Simulation summary

According to r2SCAN, a Zn atom (bonded to 4 O; 3.79 Å from the defect) at an O vacancy holding two H (charge +2; as one H on metal and a hydroxyl; the missing O was bonded to 2 In and 2 Ga; nearest metals Ga at 1.8 Å, In at 2.0 Å, Ga at 2.4 Å, In at 2.6 Å and In at 3.7 Å) in a-InGaZnO4 (cooling rate 270 K/ps) (remark: such values missed their lab check; a learned potential made the glass) has a ⁶⁷Zn quadrupole coupling C_Q (eQV_zz/h) of 17.7 MHz and a quadrupolar asymmetry parameter ηQ of 0.89.